## amorphous In-Ga-Zn oxide (In:Ga:Zn = 2:2:1), O atom (neighbours Ga at 1.91 Å (which has 5 O), Ga at 1.91 Å (5 O), In at 2.08 Å (5 O); 2.5 Å from the defect) at interstitial H (charge -1; as H on metal; nearest metals Ga at 1.6 Å, In at 1.9 Å, Ga at 2.7 Å, Zn at 3.1 Å and Ga at 3.2 Å)
HSE06 on r2SCAN geometries results
remark: such values missed their lab check; a learned potential made the glass; usually not the lowest form at this charge
C_Q (e²qQ/h) of ¹⁷O: 3.46 MHz
EFG asymmetry parameter η: 0.54

## fcc Cu Σ3 (22-1)/(001) [1-10] asymmetric tilt grain boundary
DFT (PBEsol) results
remark: the same calculation in r2SCAN missed its lab check
interfacial energy of the grain boundary: 0.661 J/m2

## amorphous mixed oxide of indium, gallium and zinc in the atomic proportions 1:2:1, O atom (bonded to 3 In and 1 Ga; 2.60 Å from the defect) at an O vacancy holding two H (charge 0; as two H on metals; the missing O was bonded to 3 In; nearest metals In at 2.1 Å, In at 2.1 Å, In at 2.1 Å, Ga at 3.2 Å and Zn at 3.7 Å)
HSE06 on r2SCAN geometries results
remark: such values missed their lab check; a learned potential made the glass
C_Q (e²qQ/h) of ¹⁷O: -2.47 MHz

## isolated neutral Ir–Au atom pair, vs. Ecm, classical scattering on the repulsive part of V(r), lowest state found
scalar-relativistic ωB97M-V results
remark: not checked against measurements
MTCS at 100 eV: 5.64 Å²
MTCS at 300 eV: 3.78 Å²
MTCS at 1000 eV: 2.28 Å²
MTCS at 3000 eV: 1.34 Å²